Simulation summary

RPBE//r2SCAN+rVV10 gives the ligand transfer Cl* + Zn(C2H5)2 → C2H5* + ZnCl(C2H5), which hands C2H5 to a top Cu atom (originally bonded to 4 Cl) on (001) surface of CuCl2 (A = 1.67 nm² per surface cell) (remark: r2SCAN+rVV10 missed its lab check on barriers; a barrierless path may exist; a higher saddle may lie on the way; a lower magnetic state may exist; a spin crossing wasn't calculated; its electronic state is in doubt) an intrinsic activation energy (relative to the adsorbed reactant) of 0.83 eV, an ETS − E_separated reactants of 0.91 eV and a reverse barrier height referenced to the adsorbed products of 0.99 eV.
rev-vdW-DF2 on r2SCAN+rVV10 geometries gives the reaction B-O + HF → B-F + H-O of one molecule with one B-O bond in borophosphosilicate glass with three B and two P to 14 Si (modelled as Si28B6P4O75) (at the bond with the lowest transition state found) (remark: barely checked against measurements; the glass is a bond-switching model; probably about 0.2 eV too low, to judge by coupled cluster on molecules; the molecule may have easier ways to react; the attacked bond doesn't fully break) an activation energy relative to the molecule's lowest-energy state next to the bond of 0.95 eV.
rev-vdW-DF2//r2SCAN+rVV10 predicts that the etch step (*Si)2(*SiI)SiI + I2(g) → (*Si)2SiI2 + *SiI2 (I2 breaking the Si-Si dimer bond) on dimer-reconstructed Si(100)-(2×1) surface with each dimer atom capped by one I (A = 1.18 nm² per surface cell) (remark: r2SCAN+rVV10 missed its lab check on barriers; a lower path may exist; includes the strain of a crowded layer) has an intrinsic activation energy (relative to the adsorbed reactant) of 2.79 eV and an ETS − E_separated reactants of 2.43 eV.
rev-vdW-DF2//r2SCAN+rVV10 gives the reaction BuPO3H2 → PC4H11O2* + O* (BuPO3H2 = butylphosphonic acid) on clean molybdenum (110) surface (slab cell with a surface area of 1.12 nm²) (remark: r2SCAN+rVV10 missed its lab check on barriers) an Ea from the adsorbed state of 0.72 eV and an energy of the transition state with respect to the separated reactants of -1.03 eV.
r2SCAN+rVV10 predicts that the etch step *HfCl2 + *O + HF(g) + H2O(g) → *HfCl2-F + *O-H + H2O(g) (HF splitting its H-F bond over HfCl2 and O, with H2O as the proton's relay) on chlorinated m-HfO2(-111) with Cl coverages of 2.3 nm⁻² terminal and 6.9 nm⁻² bridging (at a site where one Hf atom starts bonded to O at 1.98, O at 2.03, O at 2.06, O at 2.17, O at 2.31, Cl at 2.42, Cl at 2.73 Å, 1.31 nm² cell) (remark: not checked against measurements; a barrierless path may exist; a higher saddle may lie on the way; includes the strain of a crowded layer) has an intrinsic activation energy (relative to the adsorbed reactant) of 1.11 eV, an ETS − E_separated reactants of 0.21 eV and a reverse barrier height referenced to the adsorbed products of 0.04 eV.
HSE06-D3(BJ)//r2SCAN+rVV10 gives the reaction SiHCl3(g) → SiHCl2* + Cl* (dissociative adsorption; SiHCl2 goes to the Ge atom and Cl to the Si atom) at the two atoms of one dimer (bare Si and bare Ge) on otherwise H-saturated Si(001)(2×1) (lateral cell area of 2.36 nm²) (remark: r2SCAN+rVV10 missed its lab check on barriers) an activation barrier from the adsorbed state of 0.21 eV, an ETS − E(separated reactants) of -0.33 eV, a reverse activation barrier Ea(rev) of 2.07 eV and an Ea,overall (largest energy increase from any state to a later one) of 0.21 eV.
PBE0-D3(BJ) on r2SCAN+rVV10 geometries gives the reaction Al-O + H2O → Al-OH + H-O of one molecule with one Al-O bond in vitreous Zr2Al2O7 (at one typical 1.82 Å bond of the attacked AlO5 unit, leaving O shared by 1 Al and 2 Zr, its other bonds at 108° and 136° to this one) (remark: barely checked against measurements; a learned potential made the glass; other bonds change too; probably about 0.2 eV too low, to judge by coupled cluster on molecules; the search is unsure in glasses with a metal; includes the molecule's move from another atom, where it may react more easily; next to no barrier is left with zero-point energy; the attacked bond doesn't fully break; a higher saddle may lie on the way) an activation energy relative to the molecule's lowest-energy state next to the bond of 0.12 eV.
HSE06-D3(BJ)//r2SCAN+rVV10 predicts that the reaction N-AlMe(OiPr)* + NH3 → N-Al(NH2)(OiPr)* + CH4 (co-reactant's ligand exchange; following N-H* + AlMe2(OiPr) → N-AlMe(OiPr)* + CH4; the grafted Al is bonded to one N and two NH2 of the surface) on NH2/NH-terminated β-Si3N4(0001) (6.0 NH2 nm⁻², 6.0 NH nm⁻²) (lateral cell area of 1.50 nm²) (remark: r2SCAN+rVV10 missed its lab check on barriers; a lower path may exist) has an activation barrier from the adsorbed state of 1.15 eV, an ETS − E(separated reactants) of 0.77 eV, a ΔE‡_rev (referenced to an intermediate) of 1.90 eV and an overall barrier height, largest energy difference between any state and a later, higher one, counting desorption of 1.15 eV.
ωB97M-V//r2SCAN+rVV10 gives the reaction O-H* + Ru(tmm)(CO)3 → O-Ru(CO)3(tmm·H)* (Ru(tmm)(CO)3 = tricarbonyl(trimethylenemethane)ruthenium) on amorphous Si2N2O with surface coverages of 1.7 nm⁻² for NH2, 3.4 nm⁻² for OH and 3.4 nm⁻² for NH (slab cell with a surface area of 1.18 nm²) (remark: r2SCAN+rVV10 missed its lab check on barriers; its edge-sharing tetrahedra may be unusually reactive; one patch of a glass that a learned potential made; the slab has a lower form) an Ea from the adsorbed state of 1.25 eV and an energy of the transition state with respect to the separated reactants of 0.48 eV.
rev-vdW-DF2//r2SCAN+rVV10 predicts that the reaction OH* + CF3COOH → O2CCF3* + H2O (surface group's replacement) on α-cristobalite SiO2(101) surface with a single-silanol density of 4.9 nm⁻² (lateral cell area of 1.63 nm²) (remark: not checked against measurements; a higher saddle may lie on the way; the saddle covers only a later part of the step) has an activation barrier from the adsorbed state of 1.12 eV, an ETS − E(separated reactants) of 0.30 eV and an Eb,rev referenced to the adsorbed products of 0.65 eV.
optB88-vdW//r2SCAN+rVV10 predicts that the reaction [C5H4N]* + Ru(PhEt)(Et-chd) → [C5H4N]Ru(PhEt)* + Et-chd (Ru(PhEt)(Et-chd) = (1-ethyl-1,4-cyclohexadiene)(ethylbenzene)ruthenium) at a full inhibitor layer of pyridine (bound by pyridine → C5H4N* + ½ H2; 4.5 per nm²), less one molecule per cell, on clean (100)-oriented TiN surface (slab cell with a surface area of 1.78 nm²) (remark: not checked against measurements; from a constrained structure, not a true saddle; its electronic state is in doubt) has an Ea from the adsorbed state of 5.18 eV.
r2SCAN+rVV10 predicts that the ligand transfer F* + AlCl(CH3)2 → Cl* + AlF(CH3)2, which hands Cl to a top Al atom (originally bonded to 3 O and 3 F) on fluorinated α-Al2O3(0001), θ(F) = 15.3 nm⁻² (A = 1.37 nm² per surface cell) (remark: this method missed its lab check on barriers; a surface atom is also pulled from its site) has an intrinsic activation energy (relative to the adsorbed reactant) of 1.43 eV, an ETS − E_separated reactants of 1.03 eV and a reverse barrier height referenced to the adsorbed products of 0.32 eV.
rev-vdW-DF2//r2SCAN+rVV10 gives the reaction Ge2H6(g) + H* → GeH3* + GeH4(g) (exchange with a surface group; the molecule's Ge atom gives one of its own H atoms to the leaving group, and takes the surface's) at a surface Ge atom on H-covered Ge(001)-2×1 (2.56 nm² cell) (remark: not checked against measurements) an activation barrier from the adsorbed state of 1.43 eV, an ETS − E(separated reactants) of 1.10 eV, an Eb,rev referenced to the adsorbed products of 1.60 eV and an overall barrier height, largest energy difference between any state and a later, higher one, counting desorption of 1.43 eV.
RPBE//r2SCAN+rVV10 predicts that the reaction Et2S → C4H9S* + H* (by C-H scission; Et2S = diethyl sulfide) on clean ruthenium (0001) surface (slab cell with a surface area of 1.01 nm²) (remark: r2SCAN+rVV10 missed its lab check on barriers) has an Ea from the adsorbed state of 0.66 eV and an energy of the transition state with respect to the separated reactants of -0.14 eV.
rev-vdW-DF2//r2SCAN+rVV10 gives the reaction C5H7O2* + H* → Hacac at a full inhibitor layer of acetylacetone (enol) (bound by Hacac + OH* → C5H7O2* + H2O; 3.1 per nm²) on a-Ta2O5 (4.7 OH/nm²) (slab cell with a surface area of 1.27 nm²) (remark: r2SCAN+rVV10 missed its lab check on layers' densities and losses; a higher saddle may lie on the way; one patch of a glass that a learned potential made; other bonds change too; the slab has a lower form) an Ea of 1.11 eV.
PBE0-D3(BJ) on r2SCAN+rVV10 geometries gives the reaction Si-O + HCl → Si-Cl + H-O of one molecule with one Si-O bond in organosilica glass (SiCOH) with equimolar CH3 and Si (model composition Si22C22O33H66) (at the bond giving the lowest saddle point located) (remark: barely checked against measurements; the glass is a bond-switching model; probably about 0.2 eV too low, to judge by coupled cluster on molecules) an activation energy relative to the molecule's lowest-energy state next to the bond of 1.30 eV.
RPBE//r2SCAN+rVV10 predicts that the reaction PH3(g) → PH2* + H* (dissociative adsorption) at the two atoms of one dimer (bare Si and bare Si) on clean Si(001)-2×1 with one Sb atom at the nearest top-layer site of the same type, not bonded to the site (lateral cell area of 2.36 nm²) (remark: r2SCAN+rVV10 missed its lab check on barriers; the adsorbed state is at another site) has an activation barrier from the adsorbed state of 0.69 eV.
optB88-vdW//r2SCAN+rVV10 gives the reaction MoO2Cl2 → MoOCl* + O* + Cl* (in which further bonds part too) on clean C54-TiSi2(001) (slab cell with a surface area of 1.57 nm²) (remark: r2SCAN+rVV10 missed its lab check on barriers; a lower path may exist; other bonds change too; the slab has a lower form) an Ea from the adsorbed state of 0.27 eV and an energy of the transition state with respect to the separated reactants of -4.95 eV.
optB88-vdW//r2SCAN+rVV10 predicts that the reaction Hf(OiPr)4 → C12H27HfO4* + H* (by C-H scission; Hf(OiPr)4 = tetraisopropoxohafnium) at a full inhibitor layer of butanethiol (bound by BuSH → C4H9* + S* + ½ H2; 2.7 per nm²) on clean tungsten (110) surface (slab cell with a surface area of 1.48 nm²) (remark: not checked against measurements; an unconfirmed saddle; its electronic state is in doubt) has an Ea from the adsorbed state of 1.39 eV.
rev-vdW-DF2//r2SCAN+rVV10 predicts that the reaction MoOCl4 → MoOCl3* + Cl* on clean copper (111) surface (slab cell with a surface area of 0.88 nm²) (remark: r2SCAN+rVV10 missed its lab check on barriers) has an Ea from the adsorbed state of 0.34 eV and an energy of the transition state with respect to the separated reactants of -1.84 eV.
PBE0-D3(BJ) on r2SCAN+rVV10 geometries gives the reaction Si-O + HF → Si-F + H-O of one molecule with one Si-O bond in amorphous MgSiO3 (at the bond with the lowest transition state found) (remark: barely checked against measurements; a learned potential made the glass; probably about 0.2 eV too low, to judge by coupled cluster on molecules; the search is unsure in glasses with a metal; the molecule may have easier ways to react; the attacked bond doesn't fully break; includes the molecule's move from another atom, where it may react more easily) an activation energy relative to the molecule's lowest-energy state next to the bond of 0.77 eV.